Calculated properties

Compound & Theory & Remark & GBE (grain boundary energy) [J/m²] \\
\hline
[1-210] symmetric tilt grain boundary with (10-15) boundary plane in hcp Ti & DFT-PBEsol & the same calculation in r2SCAN missed its lab check & 0.823 \\